Simulation summary

[r²SCAN+rVV10] amorphous InGaZnO4 with 6.9 OH per nm², reaction O-H* + InCp → O-In* + CpH (first ligand exchange), 1.16 nm² cell (remark: one patch of a glass that a learned potential made): net charge on the reacting In atom from Hirshfeld population analysis of the transition state = 0.29 e, top of the slab's occupied states referenced to vacuum after the step once any gaseous product has left = -5.82 eV, post-reaction slab LUMO (vs. vacuum, any volatile product removed) = -3.98 eV, outward dipole moment change Δμ per cell after the reaction step, relative to the surface before it, excluding any gas-phase product = 0.01 e Å